DFT results

CoLiOSe (No. 160), (11$\bar{2}$0) slab, thickness t = 9.4 Å by GGA-PBEsol => γ$_{surf}$ 1.0 J/m2
AuCu3-type Pd$_3$La, (111) slab, thickness t = 9.6 Å by PET-OMat-S (machine-learned potential) => γ$_{surf}$ 1.0 J/m2
NiPtFeMo (No. 99), (110) slab, thickness t = 3.8 Å by GGA-PBE => γ$_{surf}$ 2.2 J/m2
orthorhombic lanthanum lutetium oxide, (100) slab, thickness t = 12.0 Å by MACE-MPA-0 (machine-learned potential) => γ$_{surf}$ 1.1 J/m2